| Crystal | Symmetry | System | Theory | Remark | Result |
|---|---|---|---|---|---|
| Mg3Pd3GeSb2 | Imm2 | - | DFT-PBEsol | - | E_form -0.56 eV/atom |
| SbAsOS2 | No. 14 | - | DFT-r2SCAN | - | E_form -0.57 eV/atom |
| Sr3As2O3Te3 | No. 160 | start: r²SCAN | G0W0@r2SCAN | - | lowest direct r2SCAN+G0W0 bandgap 2.36 eV; r2SCAN-based G0W0 direct–fundamental gap difference 0.71 eV |
| Ca3AsCl3 | No. 221 | - | DFT-HSE06 | - | theoretical min. direct gap 2.73 eV |
| Mo2IrB2 | P4/mbm | wavelength: 633, thickness: 10 | DFT-PBEsol | - | mean absorption cross section per unit volume of a small sphere in water at wavelengths from 700 to 1350 nm 3.5 μm² per μm³; imaginary part of the interband dielectric function averaged over 800–2500 nm 46.0 |
| ScAl2CON | No. 166 | - | DFT-r2SCAN | without LO-TO splitting | highest phonon wavenumber at q = 0 (without LO–TO splitting) 772 cm⁻¹ |
| AgO | P42/mmc | - | DFT-r2SCAN | - | charge-current spin polarization Pj (majority spin positive) 0.0 %; ωp,min over all directions 2.95 eV; largest principal plasma frequency 4.02 eV; ρλ product 17.7 10⁻¹⁶ Ω m²; product of bulk resistivity and mean free path along the most favourable axis 12.7 10⁻¹⁶ Ω m²; ρλ figure of merit along the least favorable axis 22.0 10⁻¹⁶ Ω m² |
| NaCl-type mercuric telluride | - | - | r2SCAN+rVV10 | - | magnetic moment per atom 0.00 Bohr magnetons per atom |
| NdNi2As2 | No. 139 | - | DFT-r2SCAN | - | E_form -0.87 eV/atom |
| zirconium trichloride (ZrCl3) | No. 12 | - | r2SCAN+rVV10 | - | static relative permittivity 6.4 |
| Y2Ru3Ga | No. 166 | - | DFT-r2SCAN | - | V/N 17.9 Å3/atom |
| Pt3Al5Si | P3m1 | - | a learned potential, on a structure that the potential relaxed and DFT didn't | - | MLIP-relaxed volume (no DFT relaxation) 16.64 Å3/atom; energy of formation ΔEf from a machine-learned interatomic potential at the geometry optimized with that potential rather than DFT -0.841 eV/atom; machine-learned force field energy above the hull of competing phases (MLFF-optimised geometry, not optimised by DFT) 21 meV/atom |
| La2(N2)(CN2) | No. 166 | - | r2SCAN+rVV10 with independent particles and HSE06's gap, where absorption reaches 1 per μm | by direct transitions alone, 0.73 eV above the indirect gap | E(α = 1 μm⁻¹) 2.49 eV |
| K2AgAs3Se6 | No. 14 | - | DFT-HSE06 | - | theoretical bandgap energy 2.12 eV |
| LuMn3BeSi | P-6m2 | - | DFT-r2SCAN | - | V/N 14.9 Å3/atom |
| Y3PaC2H4 | No. 164 | - | PBEsol, Reuss's bound at 300 K | - | BR (300 K, PBEsol) 112 GPa |